First-principles data

According to r2SCAN, Y2CTe in P63/mmc has a calculated density of 5.87 g/cc, an E_compound − E_competing phases of -31 meV atom⁻¹, a cohesive energy of the solid of 5.62 eV per atom and a density of states at the Fermi level of 0.09 per eV per atom.